Computed values

formula; space group; case; theory; remark; result
monoclinic ZrO2(-111), hydroxylated (4.5 bridging OH per nm²); -; "reaction [C2H5O]* + HfCl4 → Cl* + [C2H5O]HfCl3* at a full inhibitor layer of ethanol (bound by EtOH + OH* → C2H5O* + H2O; 4.5 per nm²), simulation cell cross-section 1.33 nm²"; rev-vdW-DF2//r²SCAN+rVV10; "not checked against measurements; from a constrained structure, not a true saddle"; ΔE‡ relative to the separated reactants -0.25 eV
2H-MoTe2; P63/mmc; Sn on Te's site; r²SCAN+rVV10 with HSE06 band edges; such peaks were too low in GaN; peak emission energy Eem for hole capture at charge -1 (if radiative) 0.46 eV
alpha-quartz SiO2; P3221; Be on Si's site, charge -1, spin 1/2, about C1 symmetry, nucleus: Si with 4 O at 1.61 to 1.62 Å, 4.25 Å from the atom with the most spin; r²SCAN on HSE06 geometries; -; net spin within the atom's Voronoi cell 0.001 electrons
Ge(100)-(2×1), with one H on each dimer atom; -; "etch step (*Ge)GeF3 + H2O(g) → *GeH + GeF3(OH)(g) (H2O breaking the last Ge-Ge back bond; once the site has reacted with 2 HF), 1.28 nm² cell"; RPBE//r²SCAN+rVV10; "r2SCAN+rVV10 missed its lab check on barriers; may include the relief of strain in an etched pit"; Ea,rev (from adsorbed products) 2.03 eV
wurtzite GaN; P63mc; interstitial W, charge +3, spin 1/2, about Cs symmetry, nucleus: W with 5 N at 1.97 to 2.49 Å and 1 Ga at 2.40 Å, part of the defect and with the most spin; HSE06 hybrid DFT; "transition-metal guests' couplings missed their lab check; the orbital term is left out, and may be large; the isotropic part lacks core polarization; in a test radical the isotropic part was over 25% off the all-electron value"; axial part b of the tungsten-183 hyperfine interaction (A∥ = a_iso + 2b) -29.4 MHz
Mo vacancy on Si-terminated A15 Mo3Si(110); -; without reconstruction, thermodynamically most stable termination; DFT (PBEsol); not checked against measurements; effective formation energy with chemical potentials set by the stoichiometric bulk crystal at 300 °C 1.75 eV
pseudomorphic Ni on Cu(100); -; -; rev-vdW-DF2; the same calculation in r2SCAN+rVV10 missed its lab check on wetting; "ΔE per atom for adding monolayer 1 from unstrained bulk metal (< 0 for wetting) 0.43 eV; ΔE per atom for adding monolayer 2 from unstrained bulk metal -0.07 eV; ΔE per atom for adding monolayer 3 from unstrained bulk metal 0.01 eV; Δγ = (EML/sub − E_sub − N E_bulk)/A 1.06 J/m²; E_buried − E_overlayer per film atom, for the first monolayer under the top substrate layer -0.37 eV"
Al0.67Sc0.33N (wurtzite), Lu content 12.5% of cation sites; -; zero external stress, random alloy modelled by one Al26Sc16Lu6N48 SQS; r²SCAN+rVV10; -; "mean Z*⊥(N), perpendicular to c -2.82 e; average Born effective charge of N, ∥ c -3.01 e"
zinc-blende SiGe; F-43m; interstitial Fe, an ordered alloy, charge 0, spin 1, about Td symmetry, nucleus: Si with 4 Ge at 2.40 Å, 6.05 Å from the atom with the most spin, mean of 12 alike; HSE06 hybrid DFT; -; net spin within the atom's Voronoi cell -0.001 electrons
InGaZnO4 quenched into the amorphous state at 3 K ps⁻¹; -; In atom (bonded to 5 O at 2.11 to 2.18 Å), quenched sample no. 3, free of defects; LAK on r²SCAN geometries; "such values missed their lab check, which had only other elements; a learned potential made the glass"; QCC C_Q for In-115 -124 MHz
scission of surface-bound CCCCC into surface-bound CCC and C2 on Ru(10-15); -; -; RPBE//rev-vdW-DF2; -; activation barrier relative to the adsorbed reactant 0.80 eV
pristine RuAl (110) facet; -; C atom (bonded to 3 H and C, and to Ru of the surface) of intact adsorbed acetylacetone (enol), adsorbed at a surface density of 1.00 × 10¹⁴ per cm²; r²SCAN ΔSCF on r²SCAN+rVV10 geometries; not checked against measurements; "core-level C 1s binding-energy shift (relative to C bonded to 3 H and C in gaseous Hacac, 1.50 Å from its heavy neighbour, after adding the adsorbate-free surface's work function) -1.11 eV; initial-state part of the C 1s shift (relative to C bonded to 3 H and C in gaseous Hacac, 1.50 Å from its heavy neighbour, after adding the adsorbate-free surface's work function) 1.73 eV; final-state (screening) part of the C 1s shift (relative to C bonded to 3 H and C in gaseous Hacac, 1.50 Å from its heavy neighbour, after adding the adsorbate-free surface's work function) -2.84 eV"